MS1 gives Ni7Zn3 (C2/m) (spins ferromagnetic) a near-Fermi-level density of states (DOS, window half-width ≈ 0.4 eV) of 0.640 states/eV per atom, a spin polarisation near the Fermi level of -41.34 % and a maximum local spin moment of 0.618 μB. PBEsol gives FePdB2 (Imma) (treated as non-magnetic) a near-Fermi-level density of states (DOS, window half-width ≈ 0.4 eV) of 0.681 states/eV per atom and an E − EFM (reference started ferromagnetic) of 34.90 meV per Fe atom. r2SCAN predicts that WAlO4 (Pmmm) has a near-Fermi-level density of states (DOS, window half-width ≈ 0.4 eV) of 0.192 states/eV per atom. HSE06+D3(BJ) predicts that WHfS2Te2 (P-3m1) (pressurized to 3 GPa) has a near-Fermi-level density of states (DOS, window half-width ≈ 0.4 eV) of 0.348 states/eV per atom.